## amorphous oxide of In and Ga in the atomic ratio 1:1, Ga atom (bonded to 4 O; 3.04 Å from the defect) at interstitial H (charge +1; as a hydroxyl; nearest metals In at 2.6 Å, Ga at 2.8 Å, In at 2.8 Å, Ga at 3.0 Å and Ga at 3.0 Å)
r2SCAN meta-GGA results
remark: not checked against measurements; a learned potential made the glass; without the cell's charged background, about 0.2 eV higher per unit of positive charge; with the core hole its sign may differ
initial-state ΔBE(Ga 1s) vs. the Ga mean in the defect-free film: -0.03 eV
initial-state gallium 1s core-electron binding energy minus that of the same atom without the defect: 0.02 eV

## Al3Hf in I4/mmm, tetragonal, Cl substitutional on Al, Al 4d site, D0_22 structure
LAK + defect scattering theory results
remark: not checked against measurements
Δρ0,avg/c in the dilute limit: 18.0 μΩ cm per at.%

## bare Ru(0001) slab, reaction [C5H14NSi]* + Hf(MeCp)2Me(OMe) → Me* + [C5H14NSi]Hf(MeCp)2(OMe)* (Hf(MeCp)2Me(OMe) = methoxo(methyl)bis(methylcyclopentadienyl)hafnium) at a full inhibitor layer of (dimethylamino)trimethylsilane (bound by SiMe3(NMe2) → SiC5H14N* + ½ H2; 1.9 per nm²), 1.57 nm² supercell
optB88-vdW//r2SCAN+rVV10 results
remark: not checked against measurements; from a constrained structure, not a true saddle
apparent activation energy relative to the separated reactants: 1.59 eV
surface reaction barrier starting from the adsorbed state: 2.43 eV

## amorphous 5:1:6 indium-gallium-zinc oxide, Zn atom (bonded to 4 O; 3.40 Å from the defect) at an O vacancy (charge 0; the missing O was bonded to 2 In and 1 Ga; nearest metals Ga at 1.5 Å, In at 1.8 Å, Zn at 3.2 Å, In at 3.3 Å and Zn at 3.4 Å)
r2SCAN meta-GGA results
remark: not checked against measurements; a learned potential made the glass; includes a lasting rearrangement of the glass; with the core hole its sign may differ
initial-state ΔBE(Zn 1s) vs. the Zn mean in the defect-free film: -0.27 eV
initial-state zinc 1s core-electron binding energy minus that of the same atom without the defect: -0.26 eV

## Mo(110) with 0.9 F/nm² on the terrace, etch step *MoOF + *F → MoOF2(g) (the Mo is an adatom, and takes F from the terrace), 1.12 nm² surface cell
r2SCAN+rVV10 results
remark: not checked against measurements
ΔE_rxn before desorption of the products: 0.53 eV

## an isolated pair of neutral O and Tl atoms, lowest electronic state found, spin-unrestricted
scalar-relativistic r2SCAN results
twice the total spin projection (2S_z) at 1.1 Å: 1
twice the total spin projection (2S_z) at 1.2 Å: 1
twice the total spin projection (2S_z) at 1.3 Å: 1
twice the total spin projection (2S_z) at 1.4 Å: 1
twice the total spin projection (2S_z) at 1.5 Å: 1
twice the total spin projection (2S_z) at 1.6 Å: 1

## gaseous IrF(CO)3⁻, doublet, anion of: tricarbonylfluoroiridium
ωB97X-D3(BJ) results
Hirshfeld charge q(Ir): -0.08 e
Hirshfeld charge q(F): -0.39 e
Hirshfeld q_min(CO ligand): -0.19 e
highest net charge on an individual carbonyl ligand from Hirshfeld population analysis: -0.17 e
Hirshfeld spin on Ir: 0.16
Hirshfeld spin on F: 0.03

## alpha-quartz SiO2 in P3221, Zr on Si's site next to a vacancy of O, charge -1, spin 1/2, about C1 symmetry, nucleus: O with 2 Si at 1.61 to 1.62 Å, 3.55 Å from the atom with the most spin
r2SCAN on HSE06 geometries results
remark: in a test radical the isotropic part was over 25% off the all-electron value
¹⁷O A_iso: -13.8 MHz
¹⁷O dipolar hyperfine coupling T (A∥ = a_iso + 2T): -0.96 MHz

## OH-covered Cu2O(100) (5.6 bridging OH per nm²), a model for native Cu oxide, reaction O-H* + HfCp2Me2 → O-Hf(C5H5)2Me* + CH4 (HfCp2Me2 = bis(cyclopentadienyl)dimethylhafnium), 1.43 nm² supercell
HSE06-D3(BJ)//r2SCAN+rVV10 results
remark: not checked against measurements
reaction energy before product desorption, relative to the separated reactants: -2.80 eV
reaction energy to the fully separated products, referenced to the separated reactants: -2.56 eV
energy of desorption of the volatile product: 0.24 eV

## InGaZnO4 in the amorphous phase, hydroxyl's H at interstitial H (charge +1)
HSE06 on r2SCAN geometries results
remark: such values missed their lab check, which had only other elements; a learned potential made the glass; some sites aren't minima in HSE06; some sites include a lasting rearrangement of the glass
arithmetic mean of the ²H C_Q magnitudes at 61 sites: 0.240 MHz
²H quadrupole coupling e²qQ/h (C_Q), smallest magnitude among 61 sites: 0.116 MHz
maximum magnitude of the ²H quadrupolar coupling constant C_Q over 61 sites: 0.313 MHz
1σ spread in the magnitude of C_Q(²H) across 61 sites: 0.040 MHz
²H nuclear quadrupole coupling constant C_Q for H on O coordinated to 1 Ga and 1 Zn (mean absolute value, 4 sites): 0.252 MHz
²H nuclear quadrupole coupling constant C_Q for H on O coordinated to 1 Ga and 2 Zn (mean absolute value, 7 sites): 0.243 MHz

## C-type yttrium oxide, O–O defect pair (O_i–O_i), minimum-energy configuration at every charge state
r2SCAN meta-GGA results
remark: the supercell may bias an open shell's anisotropy; not checked against measurements
lower bound over defect orientations of the formation energy change per unit tensile biaxial strain in the (001) plane, charge +1, Fermi level at VBM: -203 meV/%
maximum dE_f/dε over defect orientations for biaxial tensile strain in the (001) plane, q = +1, EF at the VBM: -119 meV/%
strain sensitivity of the defect formation energy under [110] uniaxial tensile stress, signed minimum over orientations (q = +1, Fermi level at VBM): -144 meV/%
formation energy change per unit tensile strain under [110] uniaxial stress, highest value over orientations, q = +1, EF at the valence band maximum: -6 meV/%

## F⁻ + Sn(NH2)3⁺ ion-pair channel of gas-phase SnF(NH2)3 under electron impact
r2SCAN-D4//ωB97X-D3(BJ) results
remark: not checked against measurements; a structure keeps a stray imaginary mode
reaction threshold energy from thermochemistry at 0 K: 8.36 eV

## hydroxylated monoclinic ZrO2(-111), with 4.5 bridging OH per nm², reaction [C4H10O3P]H* + Hf(NMe2)4 → [C4H10O3P]Hf(NMe2)3* + HNMe2 (Hf(NMe2)4 = tetrakis(dimethylamido)hafnium) at a full inhibitor layer of butylphosphonic acid (bound by BuPO3H2 + OH* → PC4H10O3* + H2O; 4.5 per nm²), 1.33 nm² cell
r2SCAN+rVV10 results
remark: not checked against measurements; an unconfirmed saddle; the reference layer relaxed to a lower form
apparent activation energy relative to the separated reactants: -0.46 eV
surface reaction barrier starting from the adsorbed state: 0.31 eV

## Si(110) surface covered with SiO2, Si dangling bond (backed by three Si, a centre of the Pb family) with added H near the interface, 0.9 Å on the silicon side of interface no. 2
r2SCAN meta-GGA results
remark: one site in one model; shallow levels aren't counted; a lower structure may be missing
q for all EF within the Si band gap: 0.00 e

## aluminum phosphide (AlP) in F-43m, cubic, extrinsic (extra-plane) stacking fault on (111)
PBEsol on r2SCAN geometries results
remark: not checked against measurements
planar fault energy: 7.3 mJ/m²

## gaseous Si(OMe), name: methoxosilicon
binary-encounter-Bethe (BEB) theory on Hartree-Fock orbitals with an ωB97M-V threshold results
remark: not checked against measurements
total electron impact ionisation cross-section at 8 eV: 0.426 Å²
total electron impact ionisation cross-section at 10 eV: 0.949 Å²
total electron impact ionisation cross-section at 12 eV: 1.44 Å²
total electron impact ionisation cross-section at 15 eV: 2.37 Å²
total electron impact ionisation cross-section at 20 eV: 3.94 Å²
total electron impact ionisation cross-section at 30 eV: 6.17 Å²

## wurtzite GaN in P63mc, Na on Ga's site, charge 0, spin 1, about Cs symmetry, nucleus: Ga with 4 N at 1.89 to 1.98 Å, 4.8 Å from the atom with the most spin, mean of 3 alike
HSE06 hybrid DFT results
⁶⁹Ga nuclear quadrupole coupling eQV_zz/h: -19.0 MHz
quadrupolar asymmetry parameter ηQ: 0.28
atomic spin population (Voronoi partitioning): 0.000 electrons
integrated s spin density inside the atomic PAW sphere: -0.001 electrons
d contribution to the site's PAW-sphere spin magnetisation: 0.001 electrons

## a free-standing (100) film of 6 cation layers cut from non-polar orthorhombic (Pbcn) HfO2, indexed on a 4.9 × 5.7 × 5.2 Å cell, at -3% biaxial strain, bare
r2SCAN+rVV10 results
remark: not checked against measurements; the film left that phase as it relaxed, and what it became depends on the search
effective co-ordination number of cation layer 1, counting inwards from each face and averaging the two: 5.0
effective co-ordination number of cation layer 2, counting inwards from each face and averaging the two: 6.4
effective co-ordination number of cation layer 3, counting inwards from each face and averaging the two: 6.5

## Cl atom elimination from SiCl3(OCH2CF3) upon gas-phase electron capture to leave the SiCl2(OCH2CF3)⁻ anion
PBE0-D3(BJ)//ωB97X-D3(BJ) results
remark: not checked against measurements
reaction threshold energy from thermochemistry at 0 K: 1.83 eV

## Ga2O3 in the amorphous phase, O atom (bonded to 3 Ga at 1.87 to 1.91 Å) (the lower in coupling of 2 such), quenched, defect-free, sample ID 4
r2SCAN meta-GGA results
remark: such values missed their lab check; a learned potential made the glass
¹⁷O NMR quadrupolar coupling parameter C_Q: 5.08 MHz
ηQ: 0.22

## an O vacancy holding one H in amorphous In-Ga-Zn oxide (In:Ga:Zn = 3:1:1), mean over 3 sites with 3 In around the site, Fermi level at the conduction band minimum, against ½O2 and ½H2
HSE06 hybrid DFT results
remark: a learned potential made the glass; not checked against measurements
defect formation energy E^f[X^q] for q = +1: 2.76 eV

## zinc- and hafnium-codoped wurtzite AlN, with 16.7% and 16.7% of cation sites occupied, respectively, σ = 0, monodomain, single SQS configuration, Al32Zn8Hf8N48
GGA-PBEsol results
remark: not checked against measurements
elastic constant C11: 301 GPa
elastic constant C12: 139 GPa
elastic constant C13: 122 GPa
elastic constant C33: 243 GPa
elastic constant C44: 87 GPa

## [TiF2(OH)2(H2O)2]⁰(aq), singlet with an octahedral ligand arrangement
ωB97M-V/SMD//B3LYP-D4 with 12 explicit outer waters results
sum of IAO charges on the outer-shell water molecules: 0.28 e

## amorphous oxide of Ga and Zn in the atomic ratio 5:1, O atom (neighbours Ga at 1.88 Å (which has 5 O), Ga at 1.89 Å (4 O), Ga at 1.90 Å (4 O); 3.65 Å from the defect) at an O vacancy holding one H (charge +1; as H on metal; the missing O was bonded to 2 Ga and 1 Zn; nearest metals Ga at 1.9 Å, Ga at 2.0 Å, Ga at 3.2 Å, Ga at 3.3 Å and Zn at 3.5 Å)
r2SCAN meta-GGA results
remark: such values missed their lab check; a learned potential made the glass
¹⁷O NMR quadrupolar coupling parameter C_Q: 4.74 MHz
ηQ: 0.74

## gaseous SiCl3(OPh)⁺, doublet, cation of: trichloro(phenoxy)silane
ωB97X-D3(BJ) results
vibrational zero-point energy: 2.766 eV

## BI adsorbed on the Cu (111) facet
rev-vdW-DF2 results
d_min(B–Cu), adsorbate B to surface Cu: 2.02 Å
d_B–I of the adsorbed species: 2.11 Å

## aluminum nitride (AlN), Y substitutional on Al, at the chemical-potential limit giving the lowest formation energy, Δμ(Y) = -1.03 eV, Δμ(Al) = -0.37 eV (elemental references)
r2SCAN with HSE06 band edges + a polaron self-interaction correction results
remark: not converged with the cell's size; not checked against measurements
E_f(q = +1, EF = E_VBM): 1.67 eV

## one ruthenium atom on free-standing monolayer 1H-WS2 with a vacancy of one tungsten and three of its sulfur neighbours (cut from the upper face)
r2SCAN+rVV10 results
remark: not checked against measurements; the atom falls into the opening, which then holds it; a hop in from further out wasn't calculated; leaving the opening costs more
activation energy for passing through the sheet from above, starting from the landing site: 0.00 eV
energy barrier for penetration through the sheet from below, measured from the landing site: 0.00 eV

## gas-phase dissociation Ga(NEtMe)3⁺ → Ga(NEtMe)2 + NEtMe⁺ (rearranged)
ωB97M-V//ωB97X-D3(BJ) results
remark: not checked against measurements
ΔE_diss(0 K): 1.21 eV

## pristine (100) surface of TiN, trimethoxy(propyl)silane adsorbed, surface cell area 1.16 nm², p = 10 Pa
transition-state theory on r2SCAN+rVV10 results
remark: not checked against measurements; crowded by its periodic images
log10(equilibrium coverage) of the molecularly adsorbed species at 250 °C, as a fraction of sites and with reactions neglected: 0.0

## adsorbed SiH2Cl on the Mo–Si-terminated t-MoSi2(110) surface (t = tetragonal)
r2SCAN+rVV10//rev-vdW-DF2 results
remark: the same calculation in rev-vdW-DF2 missed its lab check
ΔE_form with SiH4, HCl and H2 gases as the energy reference: -2.04 eV

## gaseous MoOCl(OH), name: chloro(hydroxo)oxomolybdenum
PBE0-D3(BJ)//ωB97X-D3(BJ) results
remark: the singlet is spin-contaminated, so the true gap may differ much
electronic energy difference (singlet minus triplet): 0.25 eV